DFT results

* germanium (Ge), (001) facet, H-terminated 5.8 Å slab: PBE distance between the slab's top and bottom atomic planes, not counting H 4.213 angstrom, shortest distance between non-H atoms 2.469 angstrom
* wurtzite SiGe (P63mc), (10-10) surface, 13.6 Å film, hydrogen-capped: r2SCAN distance between the slab's top and bottom atomic planes, not counting H 11.19 angstrom, shortest distance between non-H atoms 2.386 angstrom
* elemental silicon (Si) (C2/m), (001) facet, H-terminated 11.0 Å slab: PBEsol distance between the slab's top and bottom atomic planes, not counting H 10.22 angstrom, shortest distance between non-H atoms 2.313 angstrom